DFT results

At the r²SCAN+rVV10 level, Sc2GaAlN4 (scandium gallium aluminum nitride) (space group No. 12) (under an applied pressure of 8 GPa) shows a calculated E_gap of 1.47 eV.
At the SCAN+rVV10 level, AlNbO4 (aluminum niobium oxide) (space group No. 119) (Imm2 starting structure) shows a calculated E_gap of 2.09 eV.
At the LDA level, LiZrRuAs (lithium zirconium ruthenium arsenide) (space group No. 216) (lattice parameters set to LiZrRuSb values) shows a calculated E_gap of 0.00 eV.
At the HSE06 level, Ca6SeTe5 (space group No. 12) shows a calculated E_gap of 2.38 eV.
At the r²SCAN level, Fe3Al2Sn intermetallic (space group No. 164) shows a calculated E_gap of 0.00 eV.
At the HSE06 level, MnCo2Sn3 intermetallic (space group No. 65) (remark: doubtful: it relaxed to a cell whose proportions differ from the given one's by over 8%) shows a calculated E_gap of 0.00 eV.
At the DD-PBE0+SOC level, CaPbHf2O6 (space group Imm2) shows a calculated E_gap of 4.43 eV.
According to HSEsol+SOC, In4N3As (space group No. 156) has a calculated E_gap of 0.00 eV.
At the HSE06 level, CuHg2InSe4 (space group I-4) (-0.5% biaxial strain in the (001) plane) shows a calculated E_gap of 0.29 eV.
According to HSE06, MgCd2S3 (magnesium cadmium sulfide) (space group No. 164) has a calculated E_gap of 1.91 eV.
At the HISS+SOC level, AcZn2PAs2N2 (space group Fmm2) shows a calculated E_gap of 0.56 eV.
At the HSE06 level, Zn4Cu4As3P (space group No. 107) shows a calculated E_gap of 0.00 eV.
According to HSE06, B3Al3P2Sb4 (space group P3m1) has a calculated E_gap of 0.00 eV.
At the LDA level, BiGaO3 (bismuth gallium oxide) (space group No. 8) shows a calculated E_gap of 2.21 eV.
At the HSE06 level, Zr2N (zirconium nitride) (space group No. 162) shows a calculated E_gap of 0.00 eV.
According to r²SCAN0, TaMnCoAl intermetallic (space group No. 216) (under an applied pressure of 1.5 GPa) has a calculated E_gap of 2.43 eV.
According to revTPSS, InAlPAs (space group No. 25) has a calculated E_gap of 1.02 eV.
According to r²SCANh, CdZnO2 (cadmium zinc oxide) (space group No. 115) has a calculated E_gap of 1.15 eV.
According to r²SCAN, SrMg2PAs (space group P3m1) (on the lattice of CaMg2PAs) has a calculated E_gap of 1.57 eV.
According to GW (G0W0 from PBE), Na2MgHgF6 (sodium magnesium mercury fluoride) (space group No. 146) (under uniaxial strain of -0.5% in the [1-100] direction) has a calculated E_gap of 6.04 eV.
At the HSE06 level, MnTl12 intermetallic (space group No. 204) shows a calculated E_gap of 0.00 eV.
Measurements on unstrained Zn2SiO4 (willemite, R-3) find a band gap of 5.4 eV. According to PBE0, Zn2SiO4 (space group No. 121) (under uniaxial strain of +1% in the [001] direction) has a calculated E_gap of 5.31 eV.
According to SCAN, LiTiRuP (lithium titanium ruthenium phosphide) (space group No. 216) has a calculated E_gap of 1.28 eV.
At the LDA level, K2Na2SnO4 (potassium sodium tin oxide) (space group No. 12) (lattice parameters set to K2Na2PbO4 values) shows a calculated E_gap of 1.20 eV.